Simulation summary

Task: estimate the HISS result for hydrogen interstitial near the interface between monoclinic HfO2(001) and amorphous SiO2 (site in a-SiO2 at 0.9 Å from interface no. 1, bound to 1 O in the +1 state and to 1 Si in the -1 state) (remark: one site in one model; a metastable level in HSE06; the H stays a proton, with its electrons on the stack's own atoms; the same calculation in HSE06 missed its lab check).
Answer: defect level (0/-1) measured from the valence band edge of monoclinic HfO2 3.35 eV